Computed values

monoclinic Sr2GaSbP (100) (space group P2_1/m, no. 11), 20.9 Å film / HSE06 hybrid DFT / electronic density of states near the Fermi level (within about 0.2 eV): 0.349 states/eV per atom
trigonal CsHgBiF6 (11-20) (space group P312, no. 149), 12.5 Å film / r2SCAN meta-GGA / mean nearest-neighbour (NN) spacing: 2.236 angstrom / vertical distance between the film's topmost and bottommost nuclei: 10.77 angstrom / smallest interatomic separation: 1.993 angstrom
cubic HoCu2In (110) (space group Fm-3m, no. 225), 4.6 Å film / r2SCAN meta-GGA / net spin moment: 0.97 μB per atom
trigonal Sn2Pt3SSe9 (space group P3m1, no. 156) / rVV10 / electronic density of states near the Fermi level (within about 0.4 eV): 0.223 states/eV per atom
hexagonal HfNbN2 (space group P-6m2, no. 187), phosphorus on the nitrogen site (P_N) (next to 3 Hf and 3 Nb), 1 in 24 / optB86b-vdW (remark: doubtful: it includes the strain energy of another functional's geometry) / energy of substitution: 3.71 eV
PtCo2NiIrAl5 (space group Cm) / MACE-MPA-0 (machine-learned potential) / bulk modulus K: 193 GPa
rhombohedral dichromium carbide (Cr2C) (space group R-3m, no. 166), (11-20) surface plane, 4.1 Å film / DFT (PBEsol) / electronic density of states near the Fermi level (within about 0.2 eV): 1.343 states/eV per atom
orthorhombic magnesium selenate (MgSeO4) (space group Pnma, no. 62), gold on the magnesium site (Au_Mg), 1 in 8 / r2SCAN+D3(BJ)-ATM / net spin magnetization integrated over the cell: 1 μ_B / maximum local spin moment: 0.567 μ_B
rhombohedral Ga2Al2BAs5 (space group R3m, no. 160) / OFR2 (remark: doubtful: it includes the strain energy of another functional's geometry) / E_form: -0.27 eV/atom
AuGaS2 (space group Cc), (010) surface, 12.6 Å film / HSE06 hybrid DFT / calculated VBM–CBM gap: 2.69 eV
Ca5LaN4 (space group C2/m), (010) surface, 3.6 Å film / DFT (PBEsol) / surface formation energy: 0.81 J m⁻²
rhombohedral Pb2CGe (space group R3m, no. 160) / PET-MAD-S 1.6 (machine-learned potential) / shear modulus (VRH average): 22.82 GPa / aggregate Young's modulus Y (VRH): 59.97 GPa / C11: 83.79 GPa / C12: 36.88 GPa / C13: 36.82 GPa / C33: 96.31 GPa